First-principles data

Crystal	Space group	System	Theory	Remark	Result
Zr8V	I4/mmm	-3% biaxial strain in the (001) plane	DFT-PBEsol	doubtful	strain energy 3.548 meV/atom
LiCa2RuO6	I4/m	+1.6% uniaxial strain along [110], other dimensions held	DFT-HSE06	doubtful: the cells may differ in a second way, such as a distortion that only some of them made, so their differences needn't come from the stated change	highest spin magnetic moment among all atomic sites 0.566 μB; strain energy -18.49 meV/atom; tension-positive uniaxial stress 1.092 GPa
AgZn2GaO4	Aem2	-	DFT-r2SCAN	doubtful	hole eff. mass (directional harmonic avg.) 2.127 m_e
Ti4MnAg3	P4/mmm	-	PBEsol+DMFT	-	largest paramagnetic-state d-shell local moment at long times 0.623 μB; largest instantaneous d-shell magnetic moment 1.807 μB; quasiparticle mass renormalisation 1.484
PdGeSe4	P2/m	-	HSE06+D3(BJ)	doubtful	computed smallest direct gap 0.672 eV
Al5NAs2Sb2	Cm	-	TPSS	-	computed energy band gap 0.00 eV
LiCd2AlSe4	I-4	-	PET-MAD-S 1.6 (machine-learned potential)	-	bulk modulus 44 GPa
Ni3AgCu2Al2	Pmmm	-	DFT-PBEsol	-	ΔEf -0.29 eV atom⁻¹
Zr4C2AsSe	P-6m2	-	MACE-MPA-0 (machine-learned potential)	-	ΔEf -1.10 eV atom⁻¹
montroydite (mercury(II) oxide)	-	+1.5% uniaxial strain along [100]	r²SCAN+D3(BJ)	-	electron effective mass 1.31 m_e
LT-TiPtGe	-	+0.75% uniaxial strain along [110]	TASK	doubtful	electron effective mass 0.56 m_e
RbZn2Cl5	C2	-	DFT-r2SCAN	-	ΔEf -1.62 eV atom⁻¹
Pd7Pb	Fm-3m	at 6 GPa	BEEF-vdW	-	N(E) within ~0.2 eV of EF 1.286 states/eV per atom
La2Cr2C3	C2/m	-	GAM	-	computed energy band gap 0.00 eV
Eu2Zn2GeSn	P-6m2	-	DFT-r2SCAN	doubtful: it relaxed to a cell whose proportions differ from the given one's by over 8%	N(E) within ~0.2 eV of EF 0.978 states/eV per atom; DOS spin polarization near EF 94.94 %; Voigt–Reuss–Hill shear modulus 35.43 GPa; Young's modulus (Voigt–Reuss–Hill average) 85.62 GPa; elastic modulus C11 123.5 GPa; elastic modulus C12 27.76 GPa
NbRu4Al3	Cmmm	-0.8% biaxial strain in the (100) plane	HISS	-	computed energy band gap 0.00 eV